CsCl-type OsHf, (110) slab, 4.6 Å thick | PBEsol | surface energy σ: 2.6 J/m2
wurtzite ZnSe, (10-10) slab, 13.8 Å thick | LDA | ionization potential (IP): 5.8 eV; vs expt.: ZnSe (F-43m): ionisation energy 6.76 eV
AlIn₅N₂Sb₄ (Pm) | r2SCAN | volume: 26 Å³/atom
TiNb₃Ta₂C₆ (Pm) | r2SCAN | unit cell dimension a: 5.452 Å | lattice constant b: 3.152 Å | c-axis length: 7.715 Å | β (conventional cell): 90.03 degrees